Simulation summary

DFT-r2SCAN predicts that Cu2Se (Cmcm) has a density of 6.40 g/cm³, a cohesive energy of 3.52 eV/atom and a states at Fermi level of 0.034 per eV per atom. Experimentally, Cu2Se (phase not stated) has a cohesive energy of 3.34 eV per atom (heats of formation). Experimentally, Cu2Se (α, Fm-3m) has a density of 6.8 g/cm³.

DFT-r2SCAN gives PbCu2O2 (C2/c) a density of 8.09 g/cm³, an energy above competing phases of 9 meV/atom and a cohesive energy of 4.05 eV/atom.

DFT-r2SCAN predicts that Ta2NaBS2 (R3m) has a volume of 15.8 Å³ per atom.

r2SCAN+rVV10 gives KCs2BP2 (R-3m) a magnetic moment of 0.00 μB per atom.